Calculated properties

When SnSiGe2O8 in C2/m (C2/m order with 67% unlike pairs) is calculated with GGA-PBE, the ΔE relative to the P-1 configuration is -10.58 meV per atom.

We ran GGA-PBEsol on La2FeCoO6 in C2/m (remark: doubtful) and found that its ΔE relative to the P-1 configuration is 13.99 meV per atom.